First-principles data

Compound & Space group & System & Theory & Remark & Result \\
\hline
added Au atom in a-SiO$_2$ & - & energetically preferred site of each cell, arithmetic mean over cells & HSE06 on r²SCAN geometries & not checked against measurements; a learned potential made the glass & transition level ε(1+/0) measured from the VBM 4.02 eV; transition level ε(0/1-) measured from the VBM 5.13 eV \\
an extra Mn atom in amorphous Si3N4 & - & mean over cells' lowest sites & DD-PBE0 on r²SCAN geometries & not checked against measurements; a learned potential made the glass; the guest binds to a flaw of the glass in some cells; this method may prefer other sites & transition level ε(2+/0) measured from the VBM 2.40 eV \\
diamond (C) & - & Be–vacancy pair, most stable configuration of each charge state & HSE06 hybrid DFT & - & transition level ε(0/1-) measured from the VBM 2.00 eV; pressure dependence of the (0/-1) level above E$_V$, d(E$_T$ − E$_V$)/dP 4 meV/GPa; pressure dependence of the (0/-1) level depth below E$_C$, d(E$_C$ − E$_T$)/dP 1 meV/GPa \\
added Ni atom in a-Nb$_2$O$_5$ & - & energetically preferred site of each cell, arithmetic mean over cells & r2SCAN meta-GGA & not checked against measurements; a learned potential made the glass; charge or spin leaves the guest in some cells & transition level ε(2+/1+) measured from the VBM 2.83 eV \\
HfSiO4 & I41/amd & Sc on Hf's site & DD-RSH-CAM & less sure for a partly filled d or f shell; a lower state may be missing; this method missed its lab check & transition level ε(1+/1-) measured from the VBM 1.62 eV; transition level ε(1+/1-) measured down from the CBM 7.27 eV \\
an extra Fe atom in hydrogenated amorphous silicon carbonitride (SiCN:H) with 39% H & - & mean over cells' lowest sites & PBEsol on r²SCAN geometries & not checked against measurements; the glass is a bond-switching model; this method may prefer other sites & transition level ε(0/1-) measured from the VBM 2.06 eV \\
InAl3P4 & P-43m & Ge on Al's site, an ordered alloy & DD-RSH-CAM & a lower state may be missing; a charge may not be stable; this method missed its lab check & transition level ε(0/1-) measured from the VBM 2.54 eV; transition level ε(0/1-) measured down from the CBM 0.01 eV \\
baddeleyite-type HfO$_2$ & - & complex of substitutional W on the Hf site and substitutional Lu on the Hf site, most stable configuration of each charge state & HSE06 hybrid DFT & not checked against measurements & transition level ε(0/1-) measured from the VBM 3.71 eV; pressure dependence of the (0/-1) level above E$_V$, d(E$_T$ − E$_V$)/dP 14 meV/GPa; pressure dependence of the (0/-1) level depth below E$_C$, d(E$_C$ − E$_T$)/dP -14 meV/GPa \\
4H-SiC & - & complex of substitutional vanadium on the Si site and substitutional As on the Si site, most stable configuration of each charge state & r2SCAN meta-GGA & the pair may not be bound; not checked against measurements & transition level ε(2+/1+) measured from the VBM 0.48 eV; pressure dependence of the (+2/+1) level above E$_V$, d(E$_T$ − E$_V$)/dP 8 meV/GPa; pressure dependence of the (+2/+1) level depth below E$_C$, d(E$_C$ − E$_T$)/dP -6 meV/GPa \\
free-standing 2H-WS$_2$ monolayer with Zn at the S site & - & - & r²SCAN+rVV10 + spin-orbit coupling & such values missed their lab check & transition level ε(1+/0) measured from the VBM 0.06 eV; transition level ε(1+/0) measured down from the CBM 1.65 eV; Fermi-level position of the +1/0 charge-state transition, with the vacuum level as zero -5.66 eV; transition level ε(0/1-) measured from the VBM 1.35 eV; transition level ε(0/1-) measured down from the CBM 0.36 eV; Fermi-level position of the 0/-1 charge-state transition, with the vacuum level as zero -4.37 eV \\
Si & - & complex of a N interstitial and a C interstitial, M$_{tot}$ = 1 μ_B at q = 0, M$_{tot}$ = 0 μ_B at q = -1 & HISS & this method missed its lab check & transition level ε(0/1-) measured from the VBM 1.11 eV; transition level ε(0/1-) measured down from the CBM 0.31 eV \\
C-type Sc$_2$O$_3$ & - & substitutional Br on the O site & HSE06 hybrid DFT & a charge may not be stable; the carriers may be the host's own; the host's gap may be too narrow; this method missed its lab check & transition level ε(3+/2+) measured from the VBM 0.57 eV; transition level ε(3+/2+) measured down from the CBM 5.15 eV \\
MgZnO2 & Pmc21 & Ru on Zn's site, an ordered alloy & r²SCAN with HSE06 band edges & less sure for a partly filled d or f shell; the host's gap may be too narrow & transition level ε(2+/1+) measured from the VBM 1.99 eV; transition level ε(2+/1+) measured down from the CBM 1.88 eV; transition level ε(1+/0) measured from the VBM 2.67 eV; transition level ε(1+/0) measured down from the CBM 1.20 eV \\
Al4Sb3As & P-43m & interstitial Ru, an ordered alloy & HSE06 hybrid DFT & a lower state may be missing; spin-orbit coupling matters here, and is left out; less sure for a partly filled d or f shell; a charge may not be stable; this method missed its lab check & transition level ε(2+/1+) measured from the VBM 0.28 eV; transition level ε(2+/1+) measured down from the CBM 1.15 eV \\
ordered Hf$_{0.5}$Zr$_{0.5}$O$_2$ & Cmmm & substitutional Re on the Hf site & r²SCAN with HSE06 band edges & spin-orbit coupling matters here, and is left out; less sure for a partly filled d or f shell; a charge may not be stable; the host's gap may be too narrow & transition level ε(1-/2-) measured from the VBM 4.74 eV; transition level ε(1-/2-) measured down from the CBM 0.56 eV \\
zincblende Si$_{0.5}$Ge$_{0.5}$ & F-43m & germanium divacancy, ordered alloy, total magnetic moment 1 μB for q = -1 and 0 μB for q = -2 & r2SCAN meta-GGA & the same atoms are lower as another defect; this method missed its lab check & transition level ε(1-/2-) measured from the VBM 0.47 eV; transition level ε(1-/2-) measured down from the CBM 0.31 eV \\
Al7BN8 & Cm & Pt on Al's site, an ordered alloy, on the 4b site with 4 N neighbours at a mean 1.90 Å & r²SCAN with HSE06 band edges & spin-orbit coupling matters here, and is left out; less sure for a partly filled d or f shell; a charge may not be stable; an unsure finite-size correction; the host's gap may be too narrow & transition level ε(3+/2+) measured from the VBM 0.20 eV; transition level ε(3+/2+) measured down from the CBM 4.89 eV \\
orthorhombic Sb2Se3 & Pnma & Pb on Sb's site, on the 4c site with 6 Se neighbours at a mean 2.95 Å & HSE06 hybrid DFT & spin-orbit coupling matters here, and is left out; not checked against measurements & transition level ε(1+/1-) measured from the VBM 0.32 eV; transition level ε(1+/1-) measured down from the CBM 1.13 eV \\
ordered Ga$_{0.25}$Al$_{0.75}$P & P-43m & substitutional Zr on the Ga site, ordered phase of the alloy & HSE06 hybrid DFT & less sure for a partly filled d or f shell; this method missed its lab check & transition level ε(1+/0) measured from the VBM 1.68 eV; transition level ε(1+/0) measured down from the CBM 0.62 eV \\
ZnO & - & substitutional Te on the O site, M$_{tot}$ = 0 μ_B at q = +4, M$_{tot}$ = 1 μ_B at q = +3, metastable state at q = +3 & HSE06 hybrid DFT & the same atoms are lower as another defect; one charge is never the lowest (negative U); an unsure charge correction & transition level ε(4+/3+) measured from the VBM 0.47 eV; transition level ε(4+/3+) measured down from the CBM 2.07 eV \\
Si$_2$N$_2$O & Cmc2$_1$ & complex of a H interstitial and substitutional P on the Si site, most stable configuration of each charge state & DD-r²SCAN & not checked against measurements & transition level ε(0/2-) measured from the VBM 6.28 eV; pressure dependence of the (0/-2) level above E$_V$, d(E$_T$ − E$_V$)/dP 64 meV/GPa; pressure dependence of the (0/-2) level depth below E$_C$, d(E$_C$ − E$_T$)/dP 0 meV/GPa \\
GaN & - & complex of substitutional Mn on the Ga site and substitutional Ca on the Ga site, most stable configuration of each charge state & HSE06 hybrid DFT & not checked against measurements & transition level ε(0/1-) measured from the VBM 1.39 eV; pressure dependence of the (0/-1) level above E$_V$, d(E$_T$ − E$_V$)/dP 15 meV/GPa; pressure dependence of the (0/-1) level depth below E$_C$, d(E$_C$ − E$_T$)/dP 24 meV/GPa \\
vanadium-on-tin defect in a suspended monolayer of 1T-SnS$_2$ & - & - & r²SCAN+rVV10 & such values missed their lab check & transition level ε(2+/1+) measured from the VBM -0.31 eV; transition level ε(2+/1+) measured down from the CBM 2.27 eV; Fermi-level position of the +2/+1 charge-state transition, with the vacuum level as zero -7.43 eV; transition level ε(1+/0) measured from the VBM 0.34 eV; transition level ε(1+/0) measured down from the CBM 1.61 eV; Fermi-level position of the +1/0 charge-state transition, with the vacuum level as zero -6.77 eV \\
InGaZnO4 & P2/m & Zn on Ga's site next to a vacancy of Ga, with its cations ordered, net spin 0 μB at charge -2 and 1 μB at charge -3, in a metastable form at charge -2 & r2SCAN meta-GGA & one charge is never the lowest (negative U); may be a broken-symmetry spin state; the pair isn't bound at some charges; this method missed its lab check & transition level ε(2-/3-) measured from the VBM 0.90 eV; transition level ε(2-/3-) measured down from the CBM 0.89 eV \\